Computed values

[mBEEF] ordered Mo0.5W0.5Co2Ni (Cmmm): density of states N(E) averaged over approximately EF ± 0.4 eV = 1.005 states/eV per atom, alloy formation enthalpy from the I4/mmm parent compounds WCo2Ni and MoCo2Ni = -0.305 meV per atom